HSE12s run on SnSc5Te5 (#12), (1 0 0) face, 12.2 Å thick film finished: vacuum work function = 3.74 eV
r²SCAN run on Fe2CoNi3 (Cmmm), (100) surface, 3.5 Å film finished: magnetization M = 1.76 μB per atom
GGA-PBEsol run on In2Te (#164), (0001) face, 5.5 Å thick film finished: EA = 3.71 eV
GGA-PBEsol run on SrBaSi (#62) finished: GH = 16.68 GPa, E_VRH = 42.10 GPa, ν_VRH = 0.262, longitudinal wave speed cL in a polycrystal = 3.570 km s⁻¹, transverse wave speed cT in a polycrystalline solid = 2.026 km s⁻¹, Debye temperature ΘD from the average sound velocity = 206.1 K